| compound | system | method | remark | O 1s BE shift (initial state only) vs. mean O BE of the defect-free film [eV] | initial-state contribution to the O 1s binding energy shift, referenced to the same atom with no defect present [eV] |
|---|---|---|---|---|---|
| a-InGaZnO (In:Ga:Zn = 3:2:1) | O atom (bonded to 3 In and 1 Ga; 3.02 Å from the defect) at an O vacancy with one H 2.0 Å away (charge -1; as H on metal; the missing O was bonded to 3 In and 1 Ga; the metals nearest to the vacant site are Ga at 1.8 Å, In at 1.8 Å, In at 2.2 Å, In at 2.4 Å and Ga at 3.8 Å) | r2SCAN | not checked against measurements; a learned potential made the glass; it may ionize in a larger cell; metals trap two of the electrons, and in HSE06 such forms are almost never as stable as charge +1; without the cell's charged background, about 0.2 eV higher per unit of positive charge; with the core hole its sign may differ | -0.41 | -0.17 |
| Ga-Zn-O in the amorphous phase (Ga:Zn at. ratio 1:1) | O atom (bonded to 1 Ga and 2 Zn; 3.13 Å from the defect) at an O vacancy holding one H (charge +1; as H on metal; the missing O was bonded to 1 Ga and 3 Zn; nearest metals Zn at 2.0 Å, Zn at 2.0 Å, Ga at 2.1 Å, Zn at 2.1 Å and Ga at 3.2 Å) | r2SCAN | not checked against measurements; a learned potential made the glass; without the cell's charged background, about 0.2 eV higher per unit of positive charge; with the core hole its sign may differ | -0.15 | -0.30 |
| In-Zn-O in the amorphous phase (In:Zn at. ratio 2:1) | O atom (bonded to 1 In and 3 Zn; 2.74 Å from the defect) at interstitial H (charge -1; as a hydroxyl; nearest metals Zn at 2.4 Å, In at 2.5 Å, Zn at 2.8 Å, Zn at 2.8 Å and Zn at 2.9 Å) | r2SCAN | not checked against measurements; a learned potential made the glass; it may ionize in a larger cell; metals trap two of the electrons, and in HSE06 such forms are almost never as stable as charge +1; includes a lasting rearrangement of the glass; without the cell's charged background, about 0.2 eV higher per unit of positive charge; with the core hole its sign may differ | 0.08 | 0.02 |
| amorphous In-Ga oxide (In:Ga = 2:1) | O atom (bonded to 2 In and 1 Ga; 2.57 Å from the defect) at interstitial H (charge -1; as H on metal; nearest metals In at 1.9 Å, In at 1.9 Å, Ga at 2.6 Å, In at 3.2 Å and Ga at 3.3 Å) | r2SCAN | not checked against measurements; a learned potential made the glass; usually not the lowest form at this charge; includes a lasting rearrangement of the glass; without the cell's charged background, about 0.2 eV higher per unit of positive charge; with the core hole its sign may differ | -0.87 | -0.16 |
| a-InGaZnO (In:Ga:Zn = 1:4:1) | O atom (bonded to 3 Ga; 2.67 Å from the defect) at an O vacancy holding two H (charge +2; as one H on metal and a hydroxyl; the missing O was bonded to 2 Ga and 1 Zn; nearest metals Ga at 1.8 Å, Ga at 1.9 Å, Zn at 2.6 Å, Ga at 2.9 Å and Ga at 3.7 Å) | r2SCAN | not checked against measurements; a learned potential made the glass; without the cell's charged background, about 0.2 eV higher per unit of positive charge; with the core hole its sign may differ | 0.91 | 0.13 |
| Ga-Zn-O in the amorphous phase (Ga:Zn at. ratio 1:2) | O atom (bonded to 4 Zn; 3.43 Å from the defect) at interstitial H (charge +1; as a hydroxyl; nearest metals Ga at 2.4 Å, Zn at 2.4 Å, Zn at 2.5 Å, Zn at 2.9 Å and Zn at 3.0 Å) | r2SCAN | not checked against measurements; a learned potential made the glass; includes a lasting rearrangement of the glass; without the cell's charged background, about 0.2 eV higher per unit of positive charge; with the core hole its sign may differ | -0.15 | 0.04 |
| amorphous In-Ga-Zn oxide (In:Ga:Zn = 1:3:2) | O atom (bonded to 2 In and 1 Ga; 2.73 Å from the defect) at an O vacancy (charge 0; the missing O was bonded to 2 Ga and 1 Zn; nearest metals Ga at 1.5 Å, Ga at 1.5 Å, Zn at 2.0 Å, Ga at 2.9 Å and Zn at 3.5 Å) | r2SCAN | not checked against measurements; a learned potential made the glass; with the core hole its sign may differ | -0.54 | -0.08 |
| amorphous In-Ga-Zn oxide (In:Ga:Zn = 5:1:3) | O atom (bonded to 4 In; to 4 In and 1 Zn without the defect; 3.47 Å from the defect) at an O vacancy holding two H (charge 0; as two H on metals; the missing O was bonded to 2 In and 2 Zn; nearest metals In at 2.1 Å, Zn at 2.3 Å, In at 2.4 Å, Zn at 2.6 Å and Zn at 3.7 Å) | r2SCAN | not checked against measurements; a learned potential made the glass; with the core hole its sign may differ | -0.16 | -0.52 |